| Formula | System | Theory | Remark | ²⁹Si HFC A_xx (principal value of smallest magnitude) [MHz] | ²⁹Si A-tensor principal component of second-largest magnitude [MHz] | ²⁹Si A-tensor eigenvalue of greatest magnitude [MHz] |
|---|---|---|---|---|---|---|
| Si | S–vacancy pair, charge +1, spin 1/2, about Cs symmetry, nucleus: Si with 3 Si at 2.34 Å, with the most spin | HSE06 | the isotropic part lacks core polarization | -244 | -244 | -415 |